gas-phase ion-pair formation e⁻ + RhCp(C4H6) → RhCp⁻ + 1,3-C4H6⁺ + e⁻, ligand: butadiene by r2SCAN-D4//ωB97X-D3(BJ) (remark: not checked against measurements) → 0 K thermochemical limit for the reaction 11.36 eV
a 5-atom In cluster on Si(100)-(2×1), with one H on each dimer atom, unreacted with the surface by r2SCAN+rVV10 (remark: this method missed its lab check; a larger cell may hold a lower, longer shape; rests on an intact structure that is metastable against reacting with the surface; the flat form isn't level) → energy of the heaped or upright form less the flat-lying form -0.07 eV